Simulation summary

We ran DFT (r2SCAN) on VWMo (Amm2) and found that its interband contribution to ε<sub>2</sub> at 0.5 eV is 79, its interband contribution to ε<sub>2</sub> at 0.75 eV is 49, its interband contribution to ε<sub>2</sub> at 1 eV is 40, its interband contribution to ε<sub>2</sub> at 1.25 eV is 38, its interband contribution to ε<sub>2</sub> at 1.5 eV is 32 and its interband contribution to ε<sub>2</sub> at 2 eV is 26.
When CaLaCrWO6 (Pc) is calculated with r2SCAN+U, the Cr-projected spin moment magnitude from a calculation with spin-orbit coupling is 2.33 μ_B, the W-projected spin moment magnitude from a calculation with spin-orbit coupling is 0.84 μ_B and the net spin magnetisation including spin-orbit coupling is 1.04 μB per formula unit.
When HfNb2Sn (P4/mmm) is calculated with DFT (r2SCAN), the number of 5d electrons per hafnium atom in filled states is 3.1, the Hf 5d-band center vs. E<sub>F</sub> (occupied states) is -2.09 eV, the number of 4d electrons per niobium atom in filled states is 4.3, the Nb 4d-band center vs. E<sub>F</sub> (occupied states) is -1.80 eV, the number of 5s electrons per tin atom in filled states is 1.2 and the Sn 5s-band center vs. E<sub>F</sub> (occupied states) is -8.58 eV.
When MgRh3B (P63/mmc) is calculated with DFT (r2SCAN), the Re ε<sub>r</sub> at 633 nm wavelength is -2.3 and the imaginary part of the relative permittivity at 633 nm is 32.
When Cs<sub>2</sub>LiYBr<sub>6</sub> (Fm-3m) is calculated with hybrid DFT (HSE06), the calculated bandgap energy is 5.3 eV. When it is measured, the band gap is 5.7 eV.
When perovskite SrIrO<sub>3</sub> (Pnma) is calculated with DFT (r2SCAN), the 4d-projected local density of states at the Fermi level per eV per strontium atom is 0.042, the 5d-projected local density of states at the Fermi level per eV per iridium atom is 1.18 and the 2p-projected local density of states at the Fermi level per eV per oxygen atom is 0.24.
When Cu2NdLaO2Te2 (P4mm, no. 99) is calculated with DFT (r2SCAN), the Bader partial charge averaged over La sites is 2.01 e, the Bader partial charge averaged over Nd sites is 2.08 e, the Bader partial charge averaged over Cu sites is 0.23 e, the Bader partial charge averaged over O sites is -1.38 e and the Bader partial charge averaged over Te sites is -0.90 e.
We ran DFT (r2SCAN) on Cu5In (Cmmm) and found that its closest Cu–Cu contact distance is 2.50 angstrom and its shortest Cu–In distance is 2.68 angstrom.
We ran r2SCAN+U on BaMo(BO<sub>3</sub>)<sub>2</sub> (P-1) and found that its average spin moment per Mo atom including induced moments is 2 μ_B.
We ran DFT (r2SCAN) on Ta<sub>6</sub>Mo<sub>2</sub>Os (C2/m) and found that its free-carrier plasma energy without interband screening is 5.49 eV, its minimum unscreened ħω_p over polarizations is 4.57 eV, its lowest plasmon excitation energy is 23.64 eV, its solar absorptance of an opaque sample is 40 %, its daylight transmission at 10 nm thickness is 17 % and its spectral width of the hyperbolic regime is 0.00 eV.
We ran DFT (r2SCAN) on Ba<sub>2</sub>InGa<sub>7</sub> (P-4m2) and found that its number of 5p electrons per barium atom in filled states is 5.9, its Ba 5p-band center vs. E<sub>F</sub> (occupied states) is -13.80 eV, its number of 5s electrons per indium atom in filled states is 1.1, its In 5s-band center vs. E<sub>F</sub> (occupied states) is -5.78 eV, its number of 5p electrons per indium atom in filled states is 2.1 and its In 5p-band center vs. E<sub>F</sub> (occupied states) is -3.55 eV.
When Fe<sub>4</sub>Ti<sub>2</sub>O<sub>9</sub> (P-1) is calculated with hybrid DFT (HSE06), the size of the largest magnetic moment inside any iron atomic sphere is 3.95 μ_B and the size of the largest magnetic moment inside any oxygen atomic sphere is 0.12 μ_B.
When HfFe<sub>5</sub> (F-43m) is calculated with DFT (r2SCAN), the elastic tensor component C<sub>11</sub> is 275 GPa, the elastic tensor component C<sub>12</sub> is 112 GPa and the elastic tensor component C<sub>44</sub> is 103 GPa.
When Rb<sub>3</sub>Ce<sub>2</sub>SnS<sub>6</sub> (C2/m) is calculated with r2SCAN+rVV10, the shortest Ce–S distance is 2.80 angstrom, the shortest Sn–S distance is 2.91 angstrom and the shortest Rb–S distance is 3.27 angstrom.
We ran r2SCAN+rVV10 on Sr2YPd3Sb4 (P-4m2) and found that its interband contribution to ε<sub>2</sub> at 0.5 eV is 20, its interband contribution to ε<sub>2</sub> at 0.75 eV is 11, its interband contribution to ε<sub>2</sub> at 1 eV is 12, its interband contribution to ε<sub>2</sub> at 1.25 eV is 11, its interband contribution to ε<sub>2</sub> at 1.5 eV is 9.1 and its interband contribution to ε<sub>2</sub> at 2 eV is 8.6.
When HfTi4Rh5 (P4/mmm) is calculated with DFT (r2SCAN), the DOS(E<sub>F</sub>) is 1.09 per eV per atom.
We ran r2SCAN+SOC on K2ZrTeO6 (Fm-3m) and found that its valence-band spin-orbit splitting Δ<sub>SO</sub> is 0.019 eV, its valence-band spin splitting is 0.00 meV, its valence-band spin-splitting strength α<sub>v</sub> is 0.00 eV Å, its spin-orbit-induced spin splitting in the conduction band is 0.00 meV and its k-linear conduction-band spin-splitting coefficient is 0.00 eV Å.
We ran DFT (r2SCAN) on Li<sub>2</sub>In<sub>2</sub>SiS<sub>6</sub> (Cc) and found that its ⟨V<sub>Bader</sub>⟩(Li) is 4.0 Å3, its ⟨V<sub>Bader</sub>⟩(In) is 17.9 Å3, its ⟨V<sub>Bader</sub>⟩(Si) is 5.3 Å3 and its ⟨V<sub>Bader</sub>⟩(S) is 32.8 Å3.
When LaRuIrB<sub>2</sub> (I-4m2) is calculated with DFT (r2SCAN), the elastic tensor component C<sub>11</sub> is 332 GPa, the elastic tensor component C<sub>12</sub> is 108 GPa, the elastic tensor component C<sub>13</sub> is 54.6 GPa, the elastic tensor component C<sub>33</sub> is 181 GPa, the elastic tensor component C<sub>44</sub> is 39.1 GPa and the elastic tensor component C<sub>66</sub> is 155 GPa.
We ran DFT (r2SCAN) on CaZr<sub>2</sub>Zn<sub>3</sub> (P4/mmm) and found that its DOS(E<sub>F</sub>) is 0.34 per eV per atom.
We ran DFT (r2SCAN) on Ca<sub>8</sub>Pd<sub>2</sub>Bi (C2/m) and found that its cell volume per atom is 32 A^3/atom.
We ran DFT (r2SCAN) on Na<sub>5</sub>NbO<sub>5</sub> (C2/c) and found that its pressure derivative of the band gap is 27.4 meV/GPa, its calculated band-gap deformation potential dE_g/d ln V is -1.65 eV, its calculated volume deformation potential of the minimum direct band gap is -1.65 eV and its incompressibility K is 60.3 GPa.
We ran DFT (r2SCAN) on Mo<sub>2</sub>PdPt<sub>3</sub> (Pmm2) and found that its DOS(E<sub>F</sub>) is 0.62 per eV per atom.
We ran DFT (r2SCAN) on La<sub>4</sub>Ni<sub>2</sub>Ag<sub>3</sub> (P2/m) and found that its interband contribution to ε<sub>2</sub> at 0.5 eV is 80, its interband contribution to ε<sub>2</sub> at 0.75 eV is 42, its interband contribution to ε<sub>2</sub> at 1 eV is 35, its interband contribution to ε<sub>2</sub> at 1.25 eV is 24, its interband contribution to ε<sub>2</sub> at 1.5 eV is 22 and its interband contribution to ε<sub>2</sub> at 2 eV is 15.